Computed values

Calculations on TiMoSi$_{4}$ in Amm2, orthorhombic with DFT-PBE yield a volume of 14 Å³ per atom.

With DFT (LDA), we obtain for PbZrO2Se in P4/mmm (at 20 GPa) a volume of 16 Å³ per atom.

Calculations on InGaPSb in R3m with r2SCAN+D3(BJ)-ATM yield a volume of 27 Å³ per atom.

With DFT (LDA), we obtain for CdZnSSe in P3m1, trigonal (+3.6% uniaxial strain along [0001]) a volume of 23 Å³ per atom.